{"formula": "amorphous InGaZnO4 quenched at 3 K/ps", "case": "In atom (bonded to 5 O at 2.05 to 2.26 Å), quenched, defect-free, sample ID 3", "xc": "HSE06 on r2SCAN geometries", "remark": "such values missed their lab check, which had only other elements; a learned potential made the glass", "quadrupole coupling C_Q of ¹¹⁵In [MHz]": 164}